Calculated properties

crystal; space group; system; functional; remark; result
wurtzite BeO; P63mc, No. 186; Ru substituting for Be (Ru_Be); DFT (r2SCAN); the spin is unsure; "Ru site-projected magnetic moment inside the PAW augmentation sphere, defect charge -2 1.59 μ_B; Ru site-projected magnetic moment inside the PAW augmentation sphere, defect charge -3 0.91 μ_B"
molybdenite (MoS2); P63/mmc, No. 194; P at an interstitial site (P_i); DD-RSH-CAM; "a lower state may be missing; this method missed its lab check on levels"; "ZPL of the conduction-band-to-defect transition (initial charge state 0) 1.27 eV; dFC (electron capture, initial charge state 0) 0.08 eV; mean phonon energy of the q → q − 1 electron-capture transition with q = 0 45 meV; lower bound on the Huang–Rhys factor S for electron capture in charge state 0 1.8; classical NMP barrier (e⁻ capture, initial charge state 0) 4.46 eV; peak emission energy Eem for electron capture at charge 0 (if radiative) 1.19 eV"
gas-phase reaction SbMe2(NEt2) → SbMe2 + NEt2; -; -; ωB97M(2)//PBE0-D3(BJ); not checked against measurements; BDE at 298 K 225.0 kJ mol⁻¹
B-Ta2O5; -; Si substituting for O (Si_O), 4e position, CN = 2 (Ta), average neighbour distance 1.91 Å; DFT (r2SCAN); this charge state isn't settled; Bader charge on Si for defect charge state q = -2 0.86 e